Calculated properties

Pt4Si (space group Cmmm) by LDA -> volume 15 Å³/atom